Simulation summary

| crystal | space group | case | functional | remark | result |
|---|---|---|---|---|---|
| Ni2GeO4 | I4_1/amd | Fe_Ni defect, 1 in 8 | r²SCAN | - | theoretical largest spacing between adjacent energy levels near the Fermi level 1.238 eV; theoretical energy gap between occupied and unoccupied states 0.227 eV |
| HfZrSnS6 | R3 | sheet, 1 layer | TASK | - | EA 5.53 eV |
| LaPd2Au | Pmma | - | GGA-PBEsol | - | density of electronic states g(E) within roughly 0.2 eV on either side of the Fermi level 0.305 states/eV per atom; G_Hill 33.56 GPa; VRH Young's modulus 91.55 GPa; Poisson's ratio (Voigt–Reuss–Hill average) 0.364; speed of sound (longitudinal, polycrystalline) 3.703 km/s; isotropic aggregate VS 1.712 km/s |
| Ti2NbCN2 | I4mm | - | GGA-PBEsol | - | density of electronic states g(E) within roughly 0.4 eV on either side of the Fermi level 0.345 states/eV per atom |
| cation-ordered orthorhombic ZnTiN2 | - | substitutional vanadium impurity at the Ti site, 1 in 8 | r²SCAN | - | substitution energy E_sub 1.77 eV |
| Pb4CdTe5 | - | (100) thin film, about 8 Å thick ({322} on the underlying cubic axes) | r²SCAN | - | VBM depth below vacuum 4.73 eV |
| ZrZnInAl | Pmmm | Li_Zn defect, 1 in 8 | r²SCAN | - | density of electronic states g(E) within roughly 0.4 eV on either side of the Fermi level 0.270 states/eV per atom |
| TaMo3 | P4/mmm | W_Mo defect (site 1 of 4), 1 in 24 | r2SCAN+SOC | doubtful: it includes the strain energy of another functional's geometry | substitution energy E_sub 0.22 eV |
| ordered In0.6Ga0.4P0.4Sb0.6(11-20) slab | R3m | 8.6 Å film | r²SCAN | - | VBM depth below vacuum 4.99 eV |
| TiMo2S6 | Cm | - | r2SCAN+rVV10 | - | V/N 18.3 A^3/atom |
| Mg3In | P6_3/mmc | Pb_In defect, 1 in 12 | vdW-DF2 | - | density of electronic states g(E) within roughly 0.4 eV on either side of the Fermi level 0.431 states/eV per atom |
| LaInZnSe3 | P2_1/m | - | HSE | - | average nearest-neighbor distance for selenium atoms 2.651 Å |
| VB(001) slab | Pnma | 6.4 Å film | HSE | doubtful: it includes the strain energy of another functional's geometry | γ_surf 4.44 J/m² |
| Pb6S5Se | P-3m1 | Te_S defect (site 2 of 3), 1 in 15 | r²SCAN | - | substitution energy E_sub 0.66 eV |
| GaMoO4F(001) slab | P4/nmm | 8.0 Å film | HSE | - | theoretical direct band gap 4.728 eV |
| Ta2Ni5 | C2/c | neutral Ni vacancy (11-fold site), 28-atom cell | HISS | - | density of electronic states g(E) within roughly 0.4 eV on either side of the Fermi level 0.537 states/eV per atom |
| YbCeSe3(100) slab | Cmcm | 4.0 Å film | HSE | - | theoretical direct band gap 0.689 eV |
| Nb3Mn7FeIn | P3m1 | Sc_Nb defect (next to 3 In, 12 Mn and 1 Nb), 1 in 9 | GAM | doubtful: it includes the strain energy of another functional's geometry | substitution energy E_sub 0.47 eV |
| ordered Pb2BiI0.25Br0.75 | R-3m | - | GGA-PBEsol | - | density of electronic states g(E) within roughly 0.4 eV on either side of the Fermi level 0.092 states/eV per atom; ΔE_mix vs. R-3m Pb2BiI and R-3m Pb2BiBr 3.624 meV/atom |
| BaLaAl2Ge2 | P-3m1 | v_Al^{0} defect, 54-atom cell | GGA-PBEsol | doubtful: the cells may differ in a second way, such as a distortion that only some of them made, so their differences needn't come from the stated change | density of electronic states g(E) within roughly 0.4 eV on either side of the Fermi level 0.474 states/eV per atom |
| Au6Ag2Zn3 | C2/m | - | r²SCAN | - | density of electronic states g(E) within roughly 0.4 eV on either side of the Fermi level 0.248 states/eV per atom |
| Ni5AuAgIn5 | Cm | Cu substituting for Ni (site 1 of 3), 1 in 15 | r²SCAN | - | density of electronic states g(E) within roughly 0.4 eV on either side of the Fermi level 0.468 states/eV per atom |
| Fe2Co5Si | Pbam | neutral Fe vacancy, 32-atom cell, from the pure elements | r²SCAN | - | defect formation enthalpy ΔHf 2.28 eV |
| Rh6Al2B | Fm-3m | - | SCAN+rVV10 | - | density of electronic states g(E) within roughly 0.2 eV on either side of the Fermi level 0.655 states/eV per atom |